Simulation summary

formula	space group	functional	remark	result
NaIr2	Fd-3m	HSE06 hybrid DFT	-	calculated band gap 0.00 eV
ordered Ba5Sb0.5P3.5	C2	r2SCAN+rVV10	-	hole mass (harmonic mean over directions) 0.684 m_e; energy of mixing from Ba5P4 and Ba5Sb4 in the Cmce structure 18.78 meV/atom
3R-niobium diselenide	-	r2SCAN+D3(BJ)	without LO-TO splitting	highest zone-center phonon 284 cm⁻¹
AuCuGa2O4	P-6m2	r2SCAN meta-GGA	-	calculated band gap 0.68 eV